DFT results

r2SCAN run on Ti3Nb2N4 (P-3m1, no. 164), spin-orbit: if heavy finished: ρ(300 K) for 8 nm × 8 nm wire (r2SCAN, SOC-corrected where applicable) = 41.9 uOhm cm
r2SCAN run on Mg2B2N (R-3m, no. 166), spin-orbit: if heavy finished: ρ(300 K) for 8 nm × 8 nm wire (r2SCAN, SOC-corrected where applicable) = 20.7 uOhm cm